First-principles data

* Al-doped tetragonal (P42/nmc) ZrO2 with Al on 6.25% of cation sites and compensating vacancies on 1.56% of O sites, epitaxially strained to the (001) plane of the polar phase at -3% biaxial strain, in its own lowest-energy orientation, single Zr30Al2O63 SQS: PBEsol (remark: not checked against measurements) smallest pseudocubic lattice constant 4.882 angstrom, b_pc (a_pc ≤ b_pc ≤ c_pc) 5.083 angstrom, longest pseudocubic lattice parameter 5.226 angstrom
* AlF3/α-AlF3(01-12) with one AlF3 unit added, ligand transfer F* + SiHCl(CH3)2 → Cl* + SiHF(CH3)2, which hands Cl to the added Al atom (originally bonded to 5 F), surface area of 1.92 nm² per cell: rev-vdW-DF2//r2SCAN+rVV10 (remark: r2SCAN+rVV10 missed its lab check on barriers) E(TS) − E(adsorbed state) 1.23 eV, transition-state energy vs. reactants at infinite separation 0.28 eV, transition-state energy relative to the adsorbed products 0.32 eV